Computed values

1. bare β-Ga2O3(010), surface Ga atom (bonded to 5 O; 1.7 Å below the adsorbate-free surface's top heavy atom) beside intact adsorbed hexafluoroacetylacetone (enol), coverage 0.73 per nm²: HSE06 ΔSCF on r²SCAN+rVV10 geometries (remark: its lab check passed, but had no case like this; the surface is metastable, as it has a lower form; at best metastable, as a reacted form is lower; a bond of the surface opens) ΔE_B(Ga 2p3/2) relative to the substrate line 0.04 eV